First-principles data

| Compound | Symmetry | Case | Functional | Isomer shift against Ir metal (Ir) [mm/s] |
|---|---|---|---|---|
| In$_4$CuIr | I4/mcm, No. 140 | Mössbauer signal from 193Ir nuclei | DFT-r2SCAN | -0.72 |
| MnRuIrSn | F-43m | 193Ir Mössbauer spectrum | DFT-r2SCAN | -0.92 |
| IrMg$_3$Y | P2$_1$/m, No. 11 | Mössbauer signal from 193Ir nuclei | DFT-r2SCAN | 1.34 |
| In$_4$IrY | Pmma, No. 51 | Mössbauer signal from 193Ir nuclei | DFT-r2SCAN | -0.34 |
| ordered Hf$_{0.5}$Ti$_{0.5}$Ir | Cmcm, No. 63 | Mössbauer signal from 193Ir nuclei | DFT-r2SCAN | 1.29 |
| IrGaSe$_3$ | Pnma, No. 62 | Mössbauer signal from 193Ir nuclei | DFT-r2SCAN | -0.95 |
| Ir$_2$MnMg | P4/mmm, No. 123 | Mössbauer signal from 193Ir nuclei | DFT-r2SCAN | 0.07 |